Relaxed structures from a DFT study of the gas-phase oxygen transfer CuI + N2O → CuOI + N2

They can include metastable forms and fragments. Learned potentials proposed many of the starting structures.

A free molecule (1 Cu, 1 I and 1 O atoms, triplet), relaxed in ωB97X-D3(BJ):
3
pbc="F F F"
Cu -0.159 -0.1 -0.106
I 1.598 0.972 1.051
O -1.439 -0.873 -0.945

A free molecule (1 Cu, 1 I and 1 O atoms, singlet), relaxed in ωB97X-D3(BJ):
3
pbc="F F F"
Cu -0.203 0.003 -0.07
I 1.937 0.643 0.663
O -1.733 -0.647 -0.593

The reactants' complex (1 Cu, 1 I, 2 N and 1 O atoms, singlet), relaxed in ωB97X-D3(BJ):
5
pbc="F F F"
Cu -0.485 1.064 0.677
I -1.329 2.929 1.87
N 0.197 -0.439 -0.282
N 0.598 -1.317 -0.84
O 1.019 -2.237 -1.425
